r2SCAN gives wurtzite-type GaN with boron substituted on 4.17% of the cation sites ((0001) film, in-plane biaxial strain +3%, a single quasi-random Ga₄₆B₂N₄₈ configuration) (remark: not checked against measurements) an ε⊥^S (static, E ⊥ c) of 10.96 and a static dielectric constant parallel to c at constant strain, ε∥^S of 11.02.
HSE06 predicts that P6_3mc GaN (at zero stress) has an ε⊥^S (static, E ⊥ c) of 9.26 and a static dielectric constant parallel to c at constant strain, ε∥^S of 10.28.
r2SCAN gives wurtzite-type BeO with magnesium substituted on 25% of the cation sites (fully relaxed, single Be₃₆Mg₁₂O₄₈ SQS) (remark: not checked against measurements) an ε⊥^S (static, E ⊥ c) of 7.58, a static dielectric constant parallel to c at constant strain, ε∥^S of 9.66, an ε∞,⊥ of 2.92 and an ε∞ parallel to c of 2.97.
r2SCAN gives Mg and Mo co-doped wurtzite AlN (12.5% and 4.17% of cation sites, respectively) (fully relaxed, single Al₄₀Mg₆Mo₂N₄₈ SQS) an ε⊥^S (static, E ⊥ c) of 8.84 and a static dielectric constant parallel to c at constant strain, ε∥^S of 11.33.
r2SCAN gives Sr and Ti co-doped wurtzite GaN (12.5% and 12.5% of cation sites, respectively) (fully relaxed, single Ga₃₆Sr₆Ti₆N₄₈ SQS) (remark: not checked against measurements) an ε⊥^S (static, E ⊥ c) of 12.03 and a static dielectric constant parallel to c at constant strain, ε∥^S of 13.61.
HSE06 gives Mg and Hf co-doped wurtzite Al₀.₇₅Sc₀.₂₅N (4.17% and 4.17% of cation sites, respectively) (fully relaxed, single Al₃₂Sc₁₂Hf₂Mg₂N₄₈ SQS) an ε⊥^S (static, E ⊥ c) of 9.12 and a static dielectric constant parallel to c at constant strain, ε∥^S of 12.53.
r2SCAN+rVV10 predicts that wurtzite AlN with Sc on 33.3% of the cation sites ((0001) film at 0% biaxial strain, one quasi-random Al32Sc16N48 cell) (remark: not checked against measurements) has an ε⊥^S (static, E ⊥ c) of 9.41 and a static dielectric constant parallel to c at constant strain, ε∥^S of 12.93.
PBEsol predicts that Zr-doped wurtzite Al₀.₇₅Sc₀.₂₅N with Zr on 6.25% of cation sites and charge-compensating vacancies on 2.08% of cation sites ((0001) film, in-plane biaxial strain +2%, a single quasi-random Al₃₂Sc₁₂Zr₃N₄₈ configuration) (remark: not checked against measurements) has an ε⊥^S (static, E ⊥ c) of 10.52 and a static dielectric constant parallel to c at constant strain, ε∥^S of 19.60.
r2SCAN predicts that P6_3mc AlN ((0001) epitaxial film, in-plane biaxial strain -3%) (remark: not checked against measurements) has an ε⊥^S (static, E ⊥ c) of 7.35 and a static dielectric constant parallel to c at constant strain, ε∥^S of 8.69.
LDA predicts that wurtzite AlN with Y on 16.7% of the cation sites ((0001) film at +2% biaxial strain, one quasi-random Al40Y8N48 cell) (remark: not checked against measurements) has an ε⊥^S (static, E ⊥ c) of 9.79 and a static dielectric constant parallel to c at constant strain, ε∥^S of 12.56.
LDA predicts that Zn and Ti co-doped wurtzite GaN (8.33% and 8.33% of cation sites, respectively) (fully relaxed, single Ga₄₀Zn₄Ti₄N₄₈ SQS) (remark: not checked against measurements) has an ε⊥^S (static, E ⊥ c) of 10.71 and a static dielectric constant parallel to c at constant strain, ε∥^S of 12.62.
r2SCAN predicts that Ca and Zr co-doped wurtzite AlN (8.33% and 8.33% of cation sites, respectively) ((0001) film, in-plane biaxial strain -3%, a single quasi-random Al₄₀Ca₄Zr₄N₄₈ configuration) (remark: not checked against measurements) has an ε⊥^S (static, E ⊥ c) of 8.76 and a static dielectric constant parallel to c at constant strain, ε∥^S of 10.64.
HSE06 gives Li and B co-doped wurtzite ZnO (16.7% and 16.7% of cation sites, respectively) (fully relaxed, single Zn₃₂Li₈B₈O₄₈ SQS) (remark: not checked against measurements) an ε⊥^S (static, E ⊥ c) of 8.84 and a static dielectric constant parallel to c at constant strain, ε∥^S of 9.69.
r2SCAN+rVV10 gives wurtzite-type GaN with gadolinium substituted on 41.7% of the cation sites (fully relaxed, single Ga₂₈Gd₂₀N₄₈ SQS) (remark: not checked against measurements) an ε⊥^S (static, E ⊥ c) of 12.65 and a static dielectric constant parallel to c at constant strain, ε∥^S of 15.12.
HSE06 predicts that Li and Zr co-doped wurtzite GaN (2.08% and 4.17% of cation sites, respectively) (fully relaxed, single Ga₄₅Zr₂LiN₄₈ SQS) (remark: not checked against measurements) has an ε⊥^S (static, E ⊥ c) of 9.64 and a static dielectric constant parallel to c at constant strain, ε∥^S of 11.01.
r2SCAN+rVV10 predicts that wurtzite-type ZnO with magnesium substituted on 50% of the cation sites ((0001) film, in-plane biaxial strain +1%, a single quasi-random Zn₂₄Mg₂₄O₄₈ configuration) (remark: not checked against measurements) has an ε⊥^S (static, E ⊥ c) of 6.79 and a static dielectric constant parallel to c at constant strain, ε∥^S of 8.12.
r2SCAN gives wurtzite-type Al₀.₇₅Sc₀.₂₅N with gallium substituted on 16.7% of the cation sites ((0001) film, in-plane biaxial strain +2%, a single quasi-random Al₂₈Sc₁₂Ga₈N₄₈ configuration) (remark: not checked against measurements) an ε⊥^S (static, E ⊥ c) of 9.76 and a static dielectric constant parallel to c at constant strain, ε∥^S of 13.28.
PBEsol predicts that wurtzite Zn₀.₆₇Mg₀.₃₃O:Li (8.33% of cation sites) with compensating O vacancies (4.17% of O sites) (fully relaxed, single Zn₂₈Mg₁₆Li₄O₄₆ SQS) (remark: not checked against measurements) has an ε⊥^S (static, E ⊥ c) of 7.69 and a static dielectric constant parallel to c at constant strain, ε∥^S of 8.77.
r2SCAN gives hexagonal wurtzite Al₀.₆₇Sc₀.₃₃N with a cation-site Ti fraction of 8.33% and an anion-site C fraction of 8.33% (fully relaxed, single Al₂₈Sc₁₆Ti₄C₄N₄₄ SQS) an ε⊥^S (static, E ⊥ c) of 10.55 and a static dielectric constant parallel to c at constant strain, ε∥^S of 15.54.
PBEsol gives Mg and Zr co-doped wurtzite AlN (16.7% and 16.7% of cation sites, respectively) ((0001) film, in-plane biaxial strain +2%, a single quasi-random Al₃₂Mg₈Zr₈N₄₈ configuration) (remark: not checked against measurements) an ε⊥^S (static, E ⊥ c) of 10.31 and a static dielectric constant parallel to c at constant strain, ε∥^S of 15.61.
r2SCAN gives hexagonal wurtzite Al₀.₇₅Sc₀.₂₅N with a cation-site Ti fraction of 8.33% and an anion-site C fraction of 8.33% (fully relaxed, single Al₃₂Sc₁₂Ti₄C₄N₄₄ SQS) an ε⊥^S (static, E ⊥ c) of 10.14 and a static dielectric constant parallel to c at constant strain, ε∥^S of 14.62.
r2SCAN+rVV10 gives Be and Hf co-doped wurtzite GaN (12.5% and 12.5% of cation sites, respectively) (fully relaxed, single Ga₃₆Be₆Hf₆N₄₈ SQS) (remark: not checked against measurements) an ε⊥^S (static, E ⊥ c) of 10.55 and a static dielectric constant parallel to c at constant strain, ε∥^S of 13.54.
PBEsol predicts that wurtzite GaN with Be on 12.5% of the cation sites and Ti on 12.5% of the cation sites (stress-free, one quasi-random Ga36Be6Ti6N48 cell) (remark: not checked against measurements) has an ε⊥^S (static, E ⊥ c) of 11.56 and a static dielectric constant parallel to c at constant strain, ε∥^S of 14.04.
LDA gives Zn and Si co-doped wurtzite AlN (16.7% and 16.7% of cation sites, respectively) ((0001) film, in-plane biaxial strain -2%, a single quasi-random Al₃₂Zn₈Si₈N₄₈ configuration) (remark: not checked against measurements) an ε⊥^S (static, E ⊥ c) of 8.50 and a static dielectric constant parallel to c at constant strain, ε∥^S of 9.73.
r2SCAN predicts that wurtzite-type AlN with boron substituted on 4.17% of the cation sites ((0001) film, in-plane biaxial strain +1%, a single quasi-random Al₄₆B₂N₄₈ configuration) (remark: not checked against measurements) has an ε⊥^S (static, E ⊥ c) of 8.24 and a static dielectric constant parallel to c at constant strain, ε∥^S of 9.51.
PBEsol predicts that wurtzite-type GaN with indium substituted on 8.33% of the cation sites ((0001) film, in-plane biaxial strain -3%, a single quasi-random Ga₄₄In₄N₄₈ configuration) (remark: not checked against measurements) has an ε⊥^S (static, E ⊥ c) of 9.69 and a static dielectric constant parallel to c at constant strain, ε∥^S of 11.15.
PBEsol gives Ca and Si co-doped wurtzite AlN (12.5% and 12.5% of cation sites, respectively) (fully relaxed, single Al₃₆Ca₆Si₆N₄₈ SQS) an ε⊥^S (static, E ⊥ c) of 9.39 and a static dielectric constant parallel to c at constant strain, ε∥^S of 10.60.
r2SCAN+rVV10 predicts that Mg and Sn co-doped wurtzite GaN (4.17% and 4.17% of cation sites, respectively) (fully relaxed, single Ga₄₄Mg₂Sn₂N₄₈ SQS) (remark: not checked against measurements) has an ε⊥^S (static, E ⊥ c) of 9.67 and a static dielectric constant parallel to c at constant strain, ε∥^S of 10.74.
r2SCAN predicts that wurtzite GaN with B on 8.33% of the cation sites ((0001) film at -1% biaxial strain, one quasi-random Ga44B4N48 cell) (remark: not checked against measurements) has an ε⊥^S (static, E ⊥ c) of 9.49 and a static dielectric constant parallel to c at constant strain, ε∥^S of 11.03.
LDA gives wurtzite AlN with Sr on 25% of the cation sites and Zr on 25% of the cation sites (stress-free, one quasi-random Al24Sr12Zr12N48 cell) an ε⊥^S (static, E ⊥ c) of 13.39 and a static dielectric constant parallel to c at constant strain, ε∥^S of 16.82.
r2SCAN+rVV10 gives Zn and Ti co-doped wurtzite GaN (16.7% and 16.7% of cation sites, respectively) ((0001) film, in-plane biaxial strain -2%, a single quasi-random Ga₃₂Zn₈Ti₈N₄₈ configuration) (remark: not checked against measurements) an ε⊥^S (static, E ⊥ c) of 10.92 and a static dielectric constant parallel to c at constant strain, ε∥^S of 12.50.
HSE06 gives wurtzite AlN with Zn on 25% of the cation sites and Mo on 8.33% of the cation sites (stress-free, one quasi-random Al32Zn12Mo4N48 cell) an ε⊥^S (static, E ⊥ c) of 10.51 and a static dielectric constant parallel to c at constant strain, ε∥^S of 12.21.